ZrHf5Se8 (P1), ε_[001] = +0.5%, uniaxial by r2SCAN meta-GGA → unit-cell parameter a 7.262 Å, lattice parameter b 7.360 Å, unit cell dimension c 7.465 Å, theoretical density 8.702 g/cm^3, average nearest-neighbor distance 2.670 Å, minimum distance from Se to its nearest neighbors 2.635 Å